Simulation summary

[r2SCAN+rVV10] C7H3Br2NO (space group P-1): carbon 2p occupation number per atom = 2.6, C 2p-band center vs. VBM (occupied states) = -5.12 eV, hydrogen 1s occupation number per atom = 0.6, H 1s-band center vs. VBM (occupied states) = -6.50 eV, oxygen 2p occupation number per atom = 4.6, O 2p-band center vs. VBM (occupied states) = -5.32 eV
[DFT-r2SCAN] Sr2MnRh3Sn4 (space group P-4m2): calculated band gap with SOC = 0.00 eV
[r2SCAN+rVV10] SbSi (space group C2/m, monoclinic): Pugh's ductility index (B/G) = 1.40, longitudinal acoustic velocity = 3.50 km s⁻¹, transverse sound velocity = 2.11 km s⁻¹, average sound velocity = 2.34 km s⁻¹, characteristic Debye temperature Θ = 229 K, minimum lattice contribution to the thermal conductivity = 0.47 W/m-K
[DFT-HSE06] Cs2CuKRb2Sb2 (space group R-3m, rhombohedral): calculated minimum direct band gap = 1.67 eV, calculated band gap with SOC = 1.50 eV, calculated lowest direct bandgap including spin-orbit interaction = 1.52 eV
[DFT-r2SCAN] Sr3Pd2 (space group P4/mbm): Re ε_r at 633 nm wavelength = -3.1, ε_2 at 633 nm = 13
[DFT-HSE06] EuGa2O7Sb2 (space group R32, rhombohedral): calculated E_gap = 1.43 eV
[r2SCAN shifted to the HSE06 gap] CoGaIO6 (space group P-31c): lowest photon energy with direct absorption coefficient α_dir ≥ 1 μm⁻¹ = 3.75 eV, calculated onset–gap separation (E_onset − E_gap) = 0.69 eV, lowest photon energy with direct absorption coefficient α_dir ≥ 10 μm⁻¹ = 4.32 eV, direct absorption coefficient at 589 nm = 0.00 per μm, maximum theoretical PV efficiency for a 0.5-micrometer-thick absorber (direct absorption only) = 0.8 %
[DFT-r2SCAN] GePd3Sr4 (space group Pmm2, orthorhombic): imaginary part of the dielectric constant due to interband transitions at 0.5 eV = 29, imaginary part of the dielectric constant due to interband transitions at 0.75 eV = 26, imaginary part of the dielectric constant due to interband transitions at 1 eV = 18, imaginary part of the dielectric constant due to interband transitions at 1.25 eV = 17, imaginary part of the dielectric constant due to interband transitions at 1.5 eV = 14, imaginary part of the dielectric constant due to interband transitions at 2 eV = 12
[DFT-r2SCAN] Ti3TaMn2 (space group P4/mmm): ρλ product along the least favorable axis = 22.2 ×10⁻¹⁶ Ω m², spin polarisation of the current = -14 %
[DFT-r2SCAN] LiNpS4Sc (space group Imma, orthorhombic): average electron effective mass = 9.90 mₑ
[r2SCAN+U+rVV10 shifted to the HSE06 gap] Br9KMn3Rb2 (space group R-3m, rhombohedral): refractive index at 589 nm (E ⊥ c) = 1.87, refractive index along the c axis at 589 nm = 1.88
[DFT-r2SCAN] KAlSn2F8 (space group P-1): atomic volume = 16.4 Å^3/atom